Calculated properties

- amorphous In-Ga-Zn oxide (In:Ga:Zn = 5:1:3), Zn atom (bonded to 4 O; 2.33 Å from the defect) at interstitial H (charge -1; as H on metal; nearest metals In at 1.8 Å, In at 2.1 Å, Zn at 2.3 Å, In at 3.2 Å and In at 3.3 Å): DFT (r2SCAN) (remark: not checked against measurements; a learned potential made the glass; usually not the lowest form at this charge; includes a lasting rearrangement of the glass; without the cell's charged background, about 0.2 eV higher per unit of positive charge; with the core hole its sign may differ) Zn 1s binding energy shift in the initial-state approximation, relative to the Zn mean in the pristine film -0.23 eV, initial-state Zn 1s core-level shift (CLS) from the same atom's binding energy in the pristine structure 0.15 eV
- reaction Cu(dmap)2* → Cu(CH3N(CH3)CH2CH(CH2)O)(dmap)* + H* on Al-terminated θ-CuAl2(001) precovered with 5.5 CH3 per nm², 1.83 nm² cell, dmap: 1-dimethylamino-2-propoxide: optB88-vdW//rev-vdW-DF2 (remark: the same calculation in rev-vdW-DF2 missed its lab check on clean surfaces' barriers; the surface itself rearranges; the layer rearranges into a higher form than its reference, and a lower one may exist; it binds differently on the clean surface) change in transition-state energy from the clean surface, with both energies relative to the gas 0.90 eV
- single Si_Al defect 2.9 Å beneath the Al-terminated NiAl(100) surface: RPBE on rescaled rev-vdW-DF2 geometries (remark: the same calculation in rev-vdW-DF2 missed its lab check on pure metals) segregation energy ΔE_seg referenced to a like site 5.7 Å beneath the surface (negative values favour this site) 0.12 eV
- 6.25 cat.% Si-doped tetragonal HfO₂ (P42/nmc), dopants filling adjacent cation planes in turn normal to the polar-phase b axis, stress-free, Hf30Si2O64 cell: r²SCAN+rVV10 CN_eff(Si) 4.0, average bond length of Si 1.666 Å, CN_eff(Hf) 6.6, average bond length of Hf 2.134 Å, CN_eff(O) 3.0, average bond length of O 2.070 Å
- reduced-density amorphous InGaZnO₄ (ρ = 5.24 g cm⁻³), O atom (bonded to 1 In, 1 Ga and 1 Zn at 1.85 to 2.21 Å), defect-free, quenched sample 6: DFT (r2SCAN) (remark: such values missed their lab check; a learned potential made the glass) ¹⁷O quadrupole coupling C_Q (eQV_zz/h) 4.87 MHz, electric-field-gradient (EFG) asymmetry η 0.33
- Si (Fd3̄m), ordered alloy with Mg on 1 of 16 Si sites, neutral Si15Mg cell of symmetry F-43m, in shear on (111) along [11-2], other stresses relaxed: DFT (r2SCAN) change in volume when sheared to 42% strain -7.6 %
- rutile-type TiO₂ with 1 substitutional Ba on the Ti sublattice and 2 interstitial H per 8-formula-unit cell, lowest arrangement found, stress-free, space group Cm, the ideal rutile cell's axes a ≤ b: PBEsol on r²SCAN+rVV10 geometries (remark: this method missed its lab check; the rutile cell is partly reconstructed) high-frequency dielectric constant along a 5.42, ε∞ along b 5.66, high-frequency dielectric constant along c 5.94
- elementary step 1,3-cyclohexadiene* → cyclo[CH₂CHCHCHCHCH]* + H* over Ir(211), chd: 1,3-cyclohexadiene: RPBE//rev-vdW-DF2 energy barrier for the surface reaction from the adsorbed initial state 0.72 eV, ETS − E(gas-phase reactant) -1.32 eV
- a-Ga₂O₃, 108 O atoms, defect-free, quenched sample 2: HSE06 on r²SCAN geometries (remark: such values missed their lab check; a learned potential made the glass) absolute oxygen-17 quadrupolar coupling C_Q averaged over all oxygen atoms 5.14 MHz, mean oxygen-17 quadrupolar coupling magnitude C_Q for the 3 atoms with 2 metal nearest neighbours 5.59 MHz, mean oxygen-17 quadrupolar coupling magnitude C_Q for the 93 atoms with 3 metal nearest neighbours 5.46 MHz, mean oxygen-17 quadrupolar coupling magnitude C_Q for the 12 atoms with 4 metal nearest neighbours 2.61 MHz
- wurtzite GaN (P63mc), Ir on Ga's site, net spin 0 μB at charge +2 and 1 μB at charge +1: HISS (remark: from an extrapolated curve; such barriers missed their lab check, and real ones can be far lower) classical electron trapping barrier from configuration-coordinate potential energy curves, defect charge +2 before capture 1.09 eV
- TiF4 adsorbed on bare C54-TiSi2(001), coverage 0.64 per nm², intact: optB88-vdW (remark: not checked against measurements; the thin slab distorts; the surface is metastable, as it has a lower form) adsorption energy, defined as E(adsorbate/surface) − E(surface) − E(free adsorbate) -2.59 eV
- interface model 2 of SiO₂ on Si(001), Si dangling bond (backed by three Si, a centre of the Pb family) near the interface, 1.1 Å into the Si from interface 1: TASK (remark: one site in one model; one charge is only metastable; the same calculation in HSE06 failed its lab check) E(+1/0) − EV, with EV of Si -0.32 eV
- Pd₂As (Cmc2₁), r2SCAN structure, axes a < c < b: r²SCAN + Boltzmann transport with a constant mean free path (remark: this method missed its lab check; the bands' parts of the mean Hall coefficient nearly cancel, so unequal scattering could change even its sign) apparent carrier density 1/(e·abs(⟨RH⟩)) at 295 K 2.99 ×10²² cm⁻³, Hall mobility μH at 295 K per nanometer of mean free path 0.823 cm² V⁻¹ s⁻¹
- bare NiSi(010), in the setting Pnma, whose b is the shortest axis, Ga atom (bonded to 3 C, and to 2 Ni of the surface) of intact adsorbed GaEt3, coverage 0.89 per nm²: r²SCAN ΔSCF on r²SCAN+rVV10 geometries (remark: not checked against measurements; the thin slab distorts; the surface is metastable, as it has a lower form; partly dissociated, with a bond stretched by over 18%; at best metastable, as a reacted form is lower) core-level Ga 2p3/2 binding-energy shift (relative to Ga bonded to 3 C in gaseous GaEt3, after adding the adsorbate-free surface's work function) -1.86 eV, initial-state part of the Ga 2p3/2 shift (relative to Ga bonded to 3 C in gaseous GaEt3, after adding the adsorbate-free surface's work function) 0.72 eV, final-state (screening) part of the Ga 2p3/2 shift (relative to Ga bonded to 3 C in gaseous GaEt3, after adding the adsorbate-free surface's work function) -2.58 eV
- surface-bound SiH₂I₂ on (101̄1)-oriented hexagonal MoSi₂ with silicon termination: rev-vdW-DF2 longest I-Si bond length in the adsorbate 2.47 Å, Si–H bond distance in the adsorbate 1.49 Å
- the gas-phase dissociation Ir(OH)3⁺ → Ir(OH)2⁺ + OH: ωB97M-V//ωB97X-D3(BJ) (remark: not checked against measurements; includes a large, rough spin-orbit shift) ΔE of dissociation at 0 K 3.08 eV
- gas-phase reaction SiMe3(NHiPr) → SiMe3 + NHiPr: a collision-limit estimate on ωB97M(2)//PBE0-D3(BJ) (remark: not checked against measurements) log10 of an upper bound on the high-pressure rate constant in s⁻¹ at 200 °C -28.4, log10 of an upper bound on the high-pressure rate constant in s⁻¹ at 300 °C -20.0, log10 of an upper bound on the high-pressure rate constant in s⁻¹ at 400 °C -14.1
- Cu₂O(100) slab with 5.6 bridge-bonded OH per nm² (native Cu oxide model), reaction O-H* + MoCp2H2 → O-MoH(C5H5)2* + H2 (MoCp2H2 = bis(cyclopentadienyl)dihydridomolybdenum), 1.43 nm² cell, gas at 10 Pa: transition-state theory on optB88-vdW//r²SCAN+rVV10 (remark: r2SCAN+rVV10 missed its lab check on sticking probabilities; a higher saddle may lie on the way; an unconfirmed saddle; with estimated vibrations) log10 of the forward rate constant from the adsorbed state (s⁻¹) at 250 °C -7.8
- reaction Al(N(CH3)2)2(acac)* → Al(N(CH3)2)2* + acac* on Al-terminated RuAl(100), acac: acetylacetonate: harmonic transition-state theory on RPBE//rev-vdW-DF2 log10(k1/s⁻¹), forward step, T = 200 °C -5.9, log10(k1/s⁻¹), forward step, T = 300 °C -2.7, log10(k1/s⁻¹), forward step, T = 400 °C -0.4, log10 kb (s⁻¹ per site, unit coverages) at 300 °C 3.0, log10 of the reaction probability per incident gas molecule at 300 °C -14.8
- 4H-SiC, Cl–H defect pair (Cl_C–Hᵢ), 4H polytype, charge -1, C1 but nearly Cs symmetry, local vibrational mode: the highest of 3, mainly a stretch of Si-H: RPBE at r²SCAN's lattice harmonic vibrational wavenumber 2102 1/cm
- ordered Si₀.₅Ge₀.₅ (F4̄3m), recoiling Ge atom, bonded to 4 Si, 144-atom cell at 0 K, kicked about 3° off [110], 33° from pointing at a bonded neighbour, on a line that passes 0.2 Å from the Ge atom 3.9 Å ahead: r²SCAN molecular dynamics peak kinetic energy of any non-PKA atom (20.6 eV recoil) 4.7 eV, peak kinetic energy of any non-PKA atom (24.8 eV recoil) 5.5 eV, peak kinetic energy of any non-PKA atom (27.1 eV recoil) 6.1 eV, peak kinetic energy of any non-PKA atom (29.7 eV recoil) 7.3 eV
- α-cristobalite SiO₂(101) slab with single (Q3) silanols at a coverage of 4.9 nm⁻², Cl atom (in Cl3HHfInO2; bonded to Hf; one of 2 alike) of the adsorbed product of the step In-O-H* + HfCl4 → In-O-HfCl3* + HCl (earlier: InMe3 binds at O-H and loses Me as CH4, then H2O replaces the grafted group's Me with OH, releasing CH4 (twice)), coverage 0.61 per nm²: HSE06 ΔSCF on r²SCAN+rVV10 geometries (remark: its lab check passed, but had no case like this; the product may have lower forms) EB(Cl 2p3/2) (adsorbate-free surface E_vac = 0, calibrated to one experimental line) 204.34 eV
- Si₂N₂O (Cmc2₁), O-on-N antisite, charge -2, spin 1/2, about C1 symmetry, nucleus: Si with 1 O at 1.64 Å and 3 N at 1.71 to 1.73 Å, 3.17 Å from the atom with the most spin: hybrid DFT (HSE06) (remark: this charge is never the stable one) spin-up minus spin-down electron count in the atom's Voronoi cell 0.014 electrons, PAW-sphere s spin population of the atom 0.005 electrons, p-projected spin magnetization within the atom's PAW sphere 0.006 electrons, d-orbital spin population in the atom's PAW sphere 0.001 electrons
- gaseous AlCl(OiPr), name: chloro(isopropoxo)aluminium: PBE0-D3(BJ)//ωB97X-D3(BJ) (remark: not checked against measurements) vertical IP 8.46 eV, AIE (cation rearranges) 7.10 eV, VEA 1.30 eV, adiabatic electron affinity 1.87 eV, anion VDE 2.38 eV
- beta-Si₃N₄, substitutional Hg impurity at the Si site, in its lowest form at each charge: DD-r²SCAN (remark: the supercell may bias an open shell's anisotropy; not checked against measurements) rate of change of formation energy with (001) in-plane biaxial tensile strain at charge 0 -390 meV/%, rate of change of the formation energy with uniaxial-stress tensile strain along [100], q = 0, lowest value over orientations -211 meV/%, highest slope of formation energy vs. tensile strain among defect orientations, uniaxial stress along [100], charge 0 -15 meV/%
- gas-phase dissociative ionization e⁻ + dioxane → C4H7O2 (SMILES [CH]1COCCO1) + H⁺ + 2 e⁻, parent molecule: 1,4-dioxane: PBE0-D3(BJ)//ωB97X-D3(BJ) reaction threshold energy from thermochemistry at 0 K 17.55 eV
- dissociative attachment (e + CoBr → Co⁻ + Br, gas phase): r²SCAN-D4//ωB97X-D3(BJ) (remark: not checked against measurements; the double hybrid and the other functionals disagree) reaction threshold energy from thermochemistry at 0 K 2.55 eV
- gaseous AlMe2(OH2), name: aquadimethylaluminium: ωB97M-V//ωB97X-D3(BJ) Al 3p character of the excess-electron orbital in the fragmented anion 34 %, Al 3s character of the excess-electron orbital in the fragmented anion 32 %, C 2p character of the excess-electron orbital in the fragmented anion 11 %, H 1s character of the excess-electron orbital in the fragmented anion 8 %, C 2s character of the excess-electron orbital in the fragmented anion 4 %, fraction of the fragmented anion's excess-electron orbital lying outside the occupied free-atom shells 8 %
- HNEt2 adsorbed on bare Rh(111), coverage 1.01 per nm², intact: r²SCAN+rVV10 total Bader charge summed over the adsorbate atoms, net of nuclear charge 0.16 e, ΔWF on adsorption -1.34 eV
- reaction Ti(N(CH3)2)2(C2H5)Cl* → Ti(N(CH3)2)2Cl* + C2H5* on Al-terminated γ-TiAl(110): rev-vdW-DF2 (remark: this method missed its lab check) energy barrier for the surface reaction from the adsorbed initial state 0.62 eV
- dissociation of adsorbed HCl into adsorbed Cl and H on Al/Sc-terminated Al₃Sc(111): optB88-vdW//rev-vdW-DF2 (remark: the same calculation in rev-vdW-DF2 missed its lab check; the path may rise further; probably too high; only an estimate, as no saddle converged) energy barrier for the surface reaction from the adsorbed initial state 0.00 eV, ETS − E(gas-phase reactant) -0.38 eV
- sigma-5 (310)[001] symmetric tilt grain boundary in fcc Ag with S impurity, one solute atom per 1.07 nm²: RPBE (remark: only its sign in r2SCAN was checked against measurements) Rice-Wang embrittlement energy per solute atom, signed negative for embrittlers and positive for cohesion enhancers, solute at its lowest-energy site on either fracture surface -0.80 eV